Q: What does r²SCAN give for Pd5Ag2Si3 (palladium silver silicide) (Pmc21)?
A: The ρ is 9.33 g/cc, the decomposition energy (negative if stable) is 37 meV atom⁻¹, the atomisation energy per atom is 4.50 eV/atom and the D(E_F) is 0.19 per eV per atom.

Q: What does r²SCAN+rVV10 give for Cu2KCl4F (P-1)?
A: The average volume per atom is 22 Å3/atom.

Task: estimate the r²SCAN+rVV10 result for Bi2As (C2/m).
Answer: ρ 8.85 g/cc, decomposition energy (negative if stable) 51 meV atom⁻¹, atomisation energy per atom 2.70 eV/atom and D(E_F) 0.08 per eV per atom

Q: What does r²SCAN give for Nb2V4O9 (niobium vanadium oxide) (Cc)?
A: The magnetisation with non-collinear order allowed is 0.10 T and the net magnetic moment per magnetic atom with unconstrained spin directions is 0.36 Bohr magnetons.

Task: estimate the r²SCAN result for Na2HfSiO5 (Pna21) (no spin).
Answer: ΔH_f -2.9 eV/atom

Task: estimate the r²SCAN+DMFT at 600 K with a fixed double counting, paramagnetic result for Co3Ni intermetallic (Fm-3m) (double counting: fixed, bands: r2scan, kelvin: 600).
Answer: paramagnetic DMFT band gap 0.0 eV

Q: What does r²SCAN+U give for CuMgV2O6 (P1)?
A: The computed lowest direct bandgap is 0.37 eV.

Q: What does r²SCAN+U give for Sr2BiFeO6 (Cmc21)?
A: The computed band-gap energy is 0.5 eV.

Q: What does r²SCAN give for WIr12In3B2 (tungsten iridium indium boride) (P-4m2)?
A: The average volume per atom is 14 Å3/atom.

Q: What does r²SCAN give for Hf13Pd5Ag2 intermetallic (P4/mmm)?
A: The ρ is 13.07 g/cc, the decomposition energy (negative if stable) is 28 meV atom⁻¹, the atomisation energy per atom is 5.83 eV/atom and the D(E_F) is 0.64 per eV per atom.

Task: estimate the r²SCAN+U result for Mn2Sb2O7 (Fd-3m).
Answer: net magnetization 0.0 μ_B/atom

Q: What does GGA-PBEsol give for D019 InNi3?
A: The incompressibility is 175 GPa.

Task: estimate the r²SCAN+rVV10 result for HgMn3Te4 (mercury manganese telluride) (P-4m2).
Answer: largest atomic magnetic moment 4.35 Bohr magnetons, μ_0M 0.00 T and min(E_non-FM) − E_FM -93 meV per magnetic atom

As measured, As2Se2S (amorphous) has an optical gap of 1.94 eV.
Q: What does G0W0 with spin-orbit coupling give for As2Se2S (C2/m)?
A: The computed band-gap energy is 1.1 eV.

Q: What does r²SCAN give for CaGe2Bi2 (P21/m)?
A: The ΔH_f is -0.3 eV/atom.

Task: estimate the r²SCAN+rVV10 result for In2CdGeAs4 (I-42m).
Answer: α_V/3 at 300 K (r2SCAN, full QHA) 5.8 ppm/°C and absolute ratio of negative- to positive-Grüneisen mode contributions to thermal expansion at 300 K, calculated with r²SCAN 21 %